Relaxed structures from a DFT study of interstitial F near the interface of SiO2 on Si(001) (model 2)

They can include metastable forms and reference structures, such as a clean host or a free molecule. Learned potentials proposed many of the starting structures, and made any amorphous part.

A periodic cell (FH12O168Si334, net moment 1 μB), relaxed in HSE06:
515
Lattice="12.1738 12.1738 0 -12.1738 12.1738 0 0.0833 -0.0539 29.9199" pbc="T T T"
H -0.079 8.159 0.072
H -0.079 20.336 0.072
Si -3.129 6.943 0.232
Si -3.128 19.115 0.226
Si -5.145 10.745 0.552
Si 7.028 10.742 0.551
Si 4.106 5.251 0.681
O -4.341 7.924 0.694
O 7.833 7.922 0.69
Si 4.101 17.422 0.684
Si -11.246 12.577 0.839
Si 0.93 12.578 0.839
O -3.577 17.741 0.949
O -3.578 5.569 0.953
Si -2.123 3.006 1.113
O 3.886 6.798 1.086
Si -1.032 7.747 1.114
Si -2.123 15.182 1.112
O 3.878 18.97 1.088
Si -1.033 19.921 1.111
Si 0.011 4.096 1.239
O -10.134 11.426 1.17
O 2.041 11.427 1.171
H -8.648 13.399 1.159
H 3.524 13.397 1.167
Si -7.262 13.928 1.24
Si 4.911 13.926 1.245
Si 0.01 16.271 1.24
Si -1.265 11.638 1.285
Si 10.908 11.635 1.285
O 2.982 9.097 1.907
O 2.982 21.272 1.906
Si -4.866 8.845 1.961
Si 7.308 8.841 1.959
Si -6.024 12.223 2.226
Si 6.15 12.219 2.228
Si 1.126 2.334 2.309
Si -3.443 4.588 2.255
Si 1.126 14.51 2.31
Si -3.443 16.763 2.254
Si 3.54 7.65 2.433
Si -7.435 15.93 2.379
Si 4.737 15.929 2.382
Si 3.538 19.825 2.434
Si -0.132 6.065 2.485
Si -1.185 9.649 2.486
Si -9.664 10.56 2.472
Si 2.511 10.56 2.473
Si -2.255 13.321 2.499
Si 9.92 13.318 2.499
Si -0.133 18.241 2.484
Si -1.186 21.82 2.486
Si -6.59 8.006 3.524
Si 5.585 8.003 3.525
Si -3.148 9.19 3.636
Si 9.025 9.185 3.635
Si -7.82 11.495 3.623
Si 4.354 11.492 3.627
Si -4.247 12.835 3.649
Si 7.929 12.828 3.649
Si -5.44 16.443 3.55
Si 6.734 16.443 3.55
Si 2.955 3.002 3.684
Si 1.79 6.673 3.714
Si 2.953 15.176 3.687
Si 1.787 18.848 3.715
Si -1.907 5.456 3.841
Si 0.633 10.218 3.842
Si -1.908 17.631 3.84
Si 0.632 22.389 3.841
Si -0.53 1.81 3.886
Si -0.531 13.989 3.886
Si -6.048 6.126 4.904
Si 6.126 6.123 4.907
Si -7.24 9.717 5.028
Si 4.936 9.713 5.031
Si -3.689 10.996 5.028
Si 8.488 10.989 5.029
Si -8.498 13.337 4.98
Si 3.674 13.336 4.98
Si 7.306 14.646 4.997
Si -4.87 14.65 5.002
Si 2.388 4.833 5.055
Si -2.543 7.352 5.054
Si 0.042 12.106 5.134
Si 2.385 17.008 5.056
Si -2.544 19.523 5.058
Si 0.045 24.275 5.135
Si -1.206 3.65 5.168
Si 1.219 8.425 5.178
Si -1.208 15.829 5.17
Si 1.215 20.597 5.18
Si 4.287 5.474 6.314
Si 4.286 17.651 6.309
Si -4.324 6.704 6.411
Si -0.679 7.886 6.436
Si -9.075 9.091 6.407
Si 3.1 9.09 6.41
Si -5.476 10.364 6.412
Si 6.703 10.354 6.415
Si -1.845 11.543 6.407
Si 10.334 11.53 6.409
Si -10.282 12.732 6.419
Si 1.887 12.738 6.419
Si -6.691 14.003 6.357
Si 5.487 13.997 6.35
Si -3.067 15.207 6.436
Si 9.108 15.199 6.431
Si -4.324 18.872 6.416
Si -0.68 20.055 6.441
Si 0.615 4.266 6.489
Si 0.612 16.444 6.493
Si 3.679 7.266 7.749
Si -6.084 12.188 7.745
Si 6.093 12.181 7.74
Si -7.294 15.83 7.723
Si 4.884 15.828 7.707
Si 3.675 19.443 7.746
Si 1.249 2.393 7.769
Si -3.676 4.869 7.76
Si -0.034 6.087 7.813
Si -4.903 8.534 7.769
Si 7.275 8.524 7.778
Si -1.246 9.73 7.775
Si -9.697 10.914 7.774
Si 2.475 10.919 7.77
Si -2.439 13.368 7.767
Si 9.737 13.357 7.762
Si 1.242 14.572 7.773
Si -3.677 17.044 7.776
Si -0.037 18.26 7.825
Si -1.241 21.895 7.787
Si -0.591 1.771 9.111
Si 3.064 3.031 9.116
Si -1.859 5.46 9.144
Si 1.828 6.711 9.116
Si -6.716 7.916 9.131
Si 5.461 7.909 9.139
Si -3.074 9.128 9.12
Si 9.106 9.109 9.133
Si 0.608 10.337 9.102
Si -7.889 11.565 9.118
Si 4.285 11.567 9.111
Si 7.923 12.742 9.11
Si -4.258 12.762 9.114
Si -0.598 13.957 9.126
Si 3.072 15.205 9.099
Si -5.489 16.42 9.136
Si 6.686 16.417 9.116
Si 1.829 18.888 9.122
Si 0.617 22.498 9.114
Si -1.858 17.632 9.164
Si -1.23 3.597 10.445
Si 2.44 4.871 10.449
Si 7.293 14.554 10.446
Si 2.457 17.041 10.434
Si -6.075 6.095 10.463
Si 6.098 6.095 10.487
Si -2.459 7.319 10.468
Si 1.207 8.538 10.484
Si -7.307 9.755 10.49
Si 4.854 9.753 10.48
Si 8.518 10.93 10.497
Si -3.65 10.954 10.491
Si 0.015 12.134 10.504
Si -8.517 13.365 10.487
Si 3.664 13.373 10.476
Si -4.888 14.561 10.475
Si -1.238 15.777 10.479
Si -2.447 19.485 10.503
Si 1.222 20.707 10.512
Si 0.013 24.299 10.503
Si 0.596 4.247 11.77
Si 4.266 5.478 11.816
Si -4.266 6.731 11.833
Si -0.648 7.945 11.825
Si 3.017 9.188 11.841
Si -5.48 10.369 11.837
Si 6.674 10.357 11.836
Si 5.489 13.953 11.835
Si -3.071 15.147 11.838
Si 9.119 15.134 11.79
Si 0.629 16.415 11.763
Si 4.279 17.651 11.802
Si -9.13 9.181 11.866
Si -1.815 11.52 11.87
Si 10.36 11.496 11.867
Si -10.325 12.724 11.868
Si 1.859 12.732 11.859
Si -6.7 13.949 11.857
Si -4.264 18.907 11.865
Si -0.63 20.11 11.866
Si 1.234 2.43 13.115
Si -3.674 4.824 13.06
Si -0.075 6.074 13.089
Si 3.655 7.342 13.113
Si 1.266 14.608 13.12
Si 4.925 15.818 13.137
Si -3.697 17.011 13.126
Si 0.008 18.231 13.103
Si 3.705 19.505 13.131
Si -4.818 8.6 13.203
Si 7.315 8.592 13.223
Si 6.018 12.123 13.243
Si -2.447 13.326 13.23
Si 9.705 13.312 13.187
Si -7.278 15.814 13.157
Si -1.204 9.726 13.298
Si 2.423 10.937 13.333
Si -6.136 12.124 13.262
Si -1.201 21.9 13.337
Si -9.743 10.935 13.35
Si 1.761 6.739 14.341
Si -0.588 1.79 14.431
Si -1.911 5.423 14.433
Si -1.803 17.472 14.388
Si 1.842 18.897 14.387
Si 3.066 3.016 14.469
Si 5.467 7.942 14.5
Si -6.642 7.962 14.5
Si -0.528 13.951 14.464
Si 3.12 15.178 14.454
Si -5.469 16.431 14.545
Si 6.743 16.455 14.495
Si -4.298 12.697 14.596
Si 7.841 12.751 14.559
Si -3.038 9.169 14.685
Si 9.052 9.33 14.682
Si 0.587 10.334 14.739
Si -7.901 11.492 14.747
Si 4.262 11.479 14.735
Si 0.61 22.508 14.782
Si 2.375 4.923 15.625
Si 2.628 17.119 15.64
Si -1.268 3.582 15.751
Si 5.926 6.083 15.787
Si -5.806 6.202 15.79
Si -2.774 7.11 15.837
Si 7.379 14.646 15.827
Si -1.107 15.75 15.814
O -2.943 20.302 15.794
Si 1.112 8.341 15.939
Si 3.674 13.436 15.94
Si -8.514 13.451 15.943
Si -4.767 14.616 15.858
Si -0.032 0.147 16
Si 0.001 12.288 16.01
Si 1.314 20.541 15.993
Si 4.836 9.546 16.106
Si -7.253 9.578 16.114
Si -3.664 10.991 16.144
Si 8.431 11.093 16.136
Si -2.251 18.88 16.133
O -4.297 6.649 16.41
Si 0.517 4.444 16.935
Si 3.939 5.987 16.989
Si 0.78 16.583 16.965
Si 4.271 18.179 17.01
Si -0.716 7.272 17.106
F -3.277 18.115 17.102
Si -2.048 12.448 17.223
Si 10.089 12.48 17.223
Si 5.568 14.148 17.172
Si -6.623 14.171 17.183
Si -2.797 14.778 17.172
Si 9.313 14.777 17.171
Si 3.136 8.233 17.262
Si 1.835 13.001 17.345
Si -10.389 13.09 17.325
Si -0.285 19.358 17.269
Si 3.323 20.39 17.288
Si -5.389 9.989 17.543
Si 6.739 9.951 17.514
O -0.099 5.835 17.576
O 0.412 17.974 17.783
O -6.908 15.541 18.008
O 5.355 15.494 18.058
H 2.229 11.832 18.169
H -10.02 11.966 18.22
O 6.028 13 18.214
O -6.192 13.058 18.275
Si 1.432 2.994 18.495
O -0.853 8.067 18.505
Si 1.545 15.073 18.52
O -3.053 3.354 18.641
O -3.026 15.497 18.645
O -0.704 20.136 18.619
Si 4.212 4.404 18.662
Si 4.306 16.548 18.69
O 2.955 8.525 18.872
O 3.044 20.66 18.891
O 2.862 3.581 19.034
O 10.099 10.131 19.027
Si -6.147 11.633 19.017
Si 6.009 11.595 18.996
O 2.96 15.709 19.045
O -2.227 10.17 19.156
Si 7.336 8.404 19.325
O -3.334 7.875 19.447
Si -4.884 8.421 19.362
Si -1.661 11.666 19.386
Si 10.533 11.651 19.354
O -3.276 20.066 19.394
O 6.313 7.136 19.482
O -5.91 7.152 19.504
Si -1.914 8.649 19.546
Si -1.839 20.801 19.526
O -7.624 11.362 19.631
O 4.523 11.391 19.616
O 0.461 2.924 19.788
O 0.525 15.071 19.779
O -0.084 23.933 19.835
O -0.096 11.715 19.851
O 4.868 4.97 20.023
O 4.91 17.113 20.076
O -5.095 11.718 20.249
O 7.051 11.674 20.236
Si 8.908 15.347 20.24
Si -3.243 15.378 20.246
Si 2.944 8.329 20.481
H 7.117 9.225 20.535
O 7.916 14.106 20.501
O -4.253 14.161 20.548
Si 2.962 20.484 20.501
Si 5.406 6.374 20.605
H -5.114 9.241 20.572
O 9.637 12.139 20.612
O -2.512 12.247 20.635
Si 5.402 18.538 20.648
O -9.824 12.192 20.813
O 2.333 12.212 20.806
O -1.857 2.836 20.947
O 4.106 7.291 20.945
O -1.819 15.076 20.937
O 1.461 20.086 20.948
O -3.915 4.462 20.98
O 1.465 7.886 20.96
O -1.166 8.665 20.965
Si -8.502 11.259 20.978
Si 3.655 11.277 20.967
Si -4.033 12.639 21.03
Si 8.13 12.587 21.003
O -3.9 16.671 20.973
O 4.087 19.422 21.008
O -1.18 20.865 20.992
Si -0.274 2.749 21.202
O -8.911 9.723 21.203
O 3.238 9.741 21.186
Si -11.403 12.123 21.173
Si 0.758 12.119 21.179
Si -0.24 14.937 21.186
Si 0.042 7.909 21.729
Si 0.042 20.099 21.731
O 0.208 1.327 21.792
O -0.461 6.383 21.826
O 0.188 13.5 21.785
O -0.45 18.568 21.82
O -5.833 5.989 21.921
O -5.858 18.152 21.895
O -7.611 11.698 22.241
O 4.547 11.708 22.232
O 0.102 3.862 22.287
O 0.64 10.988 22.295
O 0.161 16.051 22.265
Si 7.355 16.947 22.301
Si -4.821 16.961 22.288
O 0.628 23.154 22.276
H -4.207 12.48 22.475
H 7.959 12.454 22.451
O -5.578 15.594 22.741
O 6.586 15.585 22.745
Si -0.156 17.467 22.948
Si -0.172 5.289 22.962
O 0.13 8.639 23.18
O 0.14 20.816 23.188
O -3.918 5.204 23.58
Si 0.054 10.213 23.565
O -3.925 17.397 23.572
Si 0.054 22.392 23.56
O 1.146 5.773 23.735
O -7.186 13.742 23.733
O 4.981 13.738 23.746
O 1.145 17.961 23.742
O -1.458 10.742 23.807
O 10.717 10.745 23.807
Si -7.557 12.18 23.774
Si 4.608 12.176 23.77
O -1.363 5.301 24.035
O -1.362 17.455 24.004
Si -6.057 14.823 24.082
Si 6.114 14.817 24.09
O -9.005 11.927 24.445
O 3.161 11.919 24.442
Si -2.751 4.789 24.63
O -6.443 11.397 24.627
O 5.725 11.389 24.613
Si -2.753 16.967 24.612
O -2.63 15.357 24.749
O -2.618 3.179 24.763
O -3.959 10.623 24.794
O 8.213 10.628 24.793
O -4.844 14.047 24.837
O 7.335 14.044 24.834
O 0.977 10.503 24.866
O 0.98 22.695 24.857
O 3.224 5.227 25.038
O 5.597 6.356 24.957
O -5.851 8.876 24.971
O 6.325 8.875 24.967
Si -2.444 11.096 25.037
Si 9.73 11.095 25.038
O 3.227 17.395 25.035
O 5.598 18.528 24.963
O -6.706 15.92 25.059
O 5.474 15.918 25.069
Si 1.641 5.402 25.21
O -2.521 12.713 25.225
O 9.656 12.71 25.232
Si 1.644 17.577 25.211
Si -5.442 10.386 25.363
Si 6.729 10.387 25.357
Si 4.737 5.098 25.497
Si -9.783 10.995 25.5
Si 2.388 10.987 25.502
Si -3.343 14.093 25.451
Si 8.834 14.089 25.456
Si 4.738 17.269 25.501
O 0.969 3.979 25.638
O 0.972 16.152 25.634
Si -6.139 7.598 25.894
Si 6.038 7.597 25.89
O -8.873 9.72 25.901
O 3.304 9.717 25.902
O -2.992 5.467 26.083
O -2.984 17.646 26.069
O 1.26 6.62 26.21
O -1.857 10.196 26.242
O 1.269 18.79 26.218
O -1.86 22.364 26.24
O -9.273 14.624 26.578
O 2.899 14.625 26.588
O -4.818 7.237 26.747
O -4.813 19.409 26.74
Si 1.371 2.913 26.794
Si 1.369 15.088 26.795
O 0.441 1.564 26.854
O -7.338 7.905 26.93
O 4.842 7.905 26.93
O -10.036 11.768 26.891
O 2.136 11.766 26.89
O 0.441 13.737 26.855
O -5.51 10.542 26.991
O 6.657 10.546 26.985
O -3.401 14.387 27.035
O 8.765 14.385 27.039
O 4.742 5.149 27.112
O 4.737 17.321 27.117
H -8.56 14.817 27.192
H 3.611 14.824 27.201
Si -3.912 6.021 27.293
Si -8.452 8.999 27.296
Si 3.724 8.995 27.296
Si -3.905 18.193 27.283
O -0.158 8.509 27.515
O -0.159 20.681 27.514
Si 1.083 7.433 27.6
Si -1.046 9.881 27.59
Si 1.085 19.607 27.604
Si -1.047 22.052 27.588
Si -11.277 12.407 27.692
Si 0.898 12.408 27.694
O -4.871 16.976 27.768
O 7.298 16.978 27.779
O 2.42 8.292 27.935
O -0.166 11.21 27.877
O 2.418 20.472 27.939
O -0.167 23.383 27.872
O -6.752 15.084 28.097
O 5.418 15.084 28.103
O 1.15 3.698 28.172
O 1.14 15.877 28.17
Si -6.405 16.674 28.157
Si 5.764 16.673 28.163
O -7.753 10.042 28.332
O 4.42 10.038 28.334
O -6.684 12.458 28.288
O 5.485 12.458 28.291
Si -6.345 10.862 28.37
Si 5.827 10.862 28.369
O -3.046 6.587 28.544
O -2.885 12.331 28.53
O 9.286 12.329 28.532
O -3.043 18.757 28.538
Si -3.304 13.892 28.552
Si 8.865 13.89 28.556
O 0.91 6.283 28.746
O -2.17 9.793 28.776
O 0.912 18.461 28.752
O -2.17 21.965 28.776
Si -6.322 13.84 29.055
Si 5.848 13.838 29.059
O -10.907 12.906 29.19
O 1.27 12.908 29.191
Si 1.3 4.797 29.321
O -4.729 13.982 29.3
O 7.441 13.978 29.305
Si 1.298 16.972 29.322
O -2.323 2.652 29.426
O -2.319 14.827 29.424
Si -2.78 11.093 29.606
Si 9.393 11.091 29.607
O -6.698 17.293 29.61
O 5.472 17.294 29.615
O 2.862 4.741 29.793
O 2.86 16.909 29.793
